DFT results

r2SCAN-L run on Mo2Co3Ni3 (space group P-6m2, #187), in the unit cell of Mo2Ru3Ni3 finished: density of electronic states g(E) within roughly 0.2 eV on either side of the Fermi level = 1.181 states/eV per atom
TASK run on Ru4CuAl5 (space group P4/mmm, #123), +1.5% uniaxial deformation along [100] finished: density of electronic states g(E) within roughly 0.2 eV on either side of the Fermi level = 0.540 states/eV per atom